[HSE06] trigonal NbTi2C3 [No. 164], (10-10) surface plane, 10.7 Å film: work function = 4.1 eV
[r2SCAN+SOC] La2Pd2In [P4/mbm], (100) surface, 3.9 Å film: work function = 2.5 eV
[r²SCAN] tetragonal CoNi2Ga3 [No. 123], (101) surface plane, 10.7 Å film: work function = 4.3 eV
[r²SCAN] Hf5Ru4Ni [P4/mmm], (110) surface, 9.0 Å film: work function = 4.3 eV